Simulation summary

CoFe5P6O24 (R3, rhombohedral) was studied in HSE06, where its theoretical band gap equals 2.9 eV.
Within r²SCAN+rVV10, TlYOSe (P4/nmm) is found to have a theoretical band gap of 1.0 eV.